## Sr2PdSi3 in Fmmm
DFT-r2SCAN results
permittivity at 633 nm (ε1): 1.6
permittivity at 633 nm (ε2): 10

## FeCo3 in Imma, no. 74
DFT-r2SCAN results
colour CIELAB (L*): 77
colour CIELAB (a*): -1
colour CIELAB (b*): -1
colour CIELAB (C*): 1